Simulation summary

crystal, case, functional, remark, smallest distance between two nitrogen atoms [Å], smallest distance between nitrogen and silicon atoms [Å], smallest distance between nitrogen and tungsten atoms [Å], smallest distance between two silicon atoms [Å], smallest distance between silicon and tungsten atoms [Å], smallest distance between two tungsten atoms [Å]
a-W45Si30N25, melt-quench model, DFT-PBEsol, "its elements have begun to separate, so it may depend on the cell's size; a learned potential made the glass", 2.35, 1.68, 1.84, 2.28, 2.35, 2.50